r2SCAN+rVV10 gives a slab model of the orthorhombic Pca21 ZrO2 (001) surface (free-standing, 7 cation layers) (polar c axis, bare surfaces, positive and negative faces defined by the polarization before relaxation) (remark: not checked against measurements; the film left that phase as it relaxed, and what it became depends on the search) an effective coordination number in cation layer 7, counted from the positively polarized surface of 4.9.

r2SCAN+rVV10 predicts that an unsupported 7-cation-layer Hf0.5Zr0.5O2 (210) slab cleaved from the antipolar Pbca phase (Miller indices referred to a 10.0 × 5.2 × 5.1 Å cell, alternating Hf and Zr planes, clean surface) (remark: not checked against measurements) has an effective coordination number in cation layer 7, counted from the surface with the higher vacuum level of 5.3.